Formula & Symmetry & System & Theory & Remark & Result \\
\hline
InB2Sb2As & P3m1 & at 6 GPa & PBEsol+SOC & - & density of states within about 0.2 eV of the Fermi level 0.112 states/eV per atom \\
B2 TaRu & Pm-3m & - & GGA-PBE & - & density of states within about 0.2 eV of the Fermi level 1.555 states/eV per atom \\
ZnRuP2 & R3m & - & MS2 & - & density of states within about 0.2 eV of the Fermi level 0.686 states/eV per atom; mean Fermi velocity 3.796 10⁵ m/s \\
HfN (hafnium nitride) & P6_3/mmc & - & DFT-LDA & - & density of states within about 0.2 eV of the Fermi level 0.272 states/eV per atom; mean Fermi velocity 5.137 10⁵ m/s \\
ZrTaC2 & R-3m & +2.4% uniaxial strain along [0001] & r2SCAN+rVV10 & - & density of states within about 0.2 eV of the Fermi level 0.269 states/eV per atom; mean Fermi velocity 7.769 10⁵ m/s \\
Al2PdAu & Fm-3m & on the lattice of Li2PdAu & LDA (VWN) & - & density of states within about 0.2 eV of the Fermi level 0.192 states/eV per atom \\
AuGaSeTe & P3m1 & at 2 GPa & GGA-PBE & - & density of states within about 0.2 eV of the Fermi level 0.210 states/eV per atom; mean Fermi velocity 2.871 10⁵ m/s \\
AlInMnNi & P4/mmm & +3% biaxial strain in the (001) plane & GGA-PBE & - & density of states within about 0.2 eV of the Fermi level 0.558 states/eV per atom; spin polarisation near the Fermi level -6.22 %; largest spin moment on one atom 2.949 μB; energy relative to the unstrained cell 8.473 meV/atom; mean in-plane stress, positive in tension 3.329 GPa \\
TiTaSi4 & F222 & - & LAK & - & density of states within about 0.2 eV of the Fermi level 0.241 states/eV per atom \\
PdHgPb4 & I422 & -1% uniaxial strain along [001] & GGA-PBE & - & density of states within about 0.2 eV of the Fermi level 0.413 states/eV per atom; energy relative to the unstrained cell 0.377 meV/atom; uniaxial stress, positive in tension -0.469 GPa \\
PbSiGe2 & P2 & on the lattice of SnSiGe2 & GGA-PBEsol & - & density of states within about 0.2 eV of the Fermi level 0.393 states/eV per atom; mean Fermi velocity 10.29 10⁵ m/s \\
FeCu4 & R-3m & - & GGA-PBE & - & density of states within about 0.2 eV of the Fermi level 0.517 states/eV per atom; spin polarisation near the Fermi level -35.21 %; largest spin moment on one atom 2.549 μB \\
Hf2CdP2 & P4mm & at 10 GPa & GGA-PBE & - & density of states within about 0.2 eV of the Fermi level 0.505 states/eV per atom \\
Ge2BiGaTe5 & R3m & - & MS2 & - & density of states within about 0.2 eV of the Fermi level 0.309 states/eV per atom \\
corundum vanadium sesquioxide & - & - & GGA-PBEsol & doubtful & density of states within about 0.2 eV of the Fermi level 0.304 states/eV per atom; spin polarisation near the Fermi level 19.51 % \\
CaPbH4 & P-6m2 & - & MS2 & - & density of states within about 0.2 eV of the Fermi level 0.051 states/eV per atom \\
PbZnSSe & P4/mmm & on the lattice of PbCdSSe & r²SCAN & - & density of states within about 0.2 eV of the Fermi level 0.186 states/eV per atom; mean Fermi velocity 6.854 10⁵ m/s \\
RuCoPtRh & P4mm & - & GGA-PBEsol & - & density of states within about 0.2 eV of the Fermi level 1.201 states/eV per atom; mean Fermi velocity 3.572 10⁵ m/s; spin polarisation near the Fermi level -23.84 %; largest spin moment on one atom 1.350 μB \\
MoVS4 & P-6m2 & +1% biaxial strain in the (0001) plane & PBE+D3(BJ) & - & density of states within about 0.2 eV of the Fermi level 0.302 states/eV per atom; spin polarisation near the Fermi level -44.55 %; largest spin moment on one atom 0.730 μB; energy relative to the unstrained cell 2.495 meV/atom; mean in-plane stress, positive in tension 2.491 GPa \\
CoB & Pnma & at 10 GPa & r²SCAN & doubtful & density of states within about 0.2 eV of the Fermi level 0.160 states/eV per atom \\
HfWTi3C5 & R3m & +3% uniaxial strain along [0001] & GGA-PBE & - & density of states within about 0.2 eV of the Fermi level 0.207 states/eV per atom \\
Be5Pd & F-43m & -0.5% biaxial strain in the (110) plane & GGA-PBE & - & density of states within about 0.2 eV of the Fermi level 0.150 states/eV per atom; energy relative to the unstrained cell 0.523 meV/atom; mean in-plane stress, positive in tension -1.848 GPa \\
In3AlP3As & Amm2 & at 3 GPa & DFT-LDA & - & density of states within about 0.2 eV of the Fermi level 0.495 states/eV per atom \\
TaCu & R-3m & +1.5% biaxial strain in the (0001) plane & GGA-PBE & - & density of states within about 0.2 eV of the Fermi level 0.749 states/eV per atom; mean Fermi velocity 5.273 10⁵ m/s \\